Simulation summary

DFT (r2SCAN) gives ScIr₂Ga in Fm3̄m, #225 (biaxially strained by +2% in the (110) plane) a lowest optical-branch frequency at the BZ center (negative for an imaginary mode) of 142.9 cm-1.
SOGGA predicts that AgGeP in R3m, #160 has a lowest optical-branch frequency at the BZ center (negative for an imaginary mode) of 61.80 cm-1.
PET-MAD-S 1.6 (machine-learned potential) predicts that MgCdHg2S4 in Pm has a lowest optical-branch frequency at the BZ center (negative for an imaginary mode) of 23.18 cm-1.
PET-MAD-S 1.6+D3(BJ) (machine-learned potential) gives SrSiAs₂ in I4̄2d, #122 a lowest optical-branch frequency at the BZ center (negative for an imaginary mode) of 64.75 cm-1.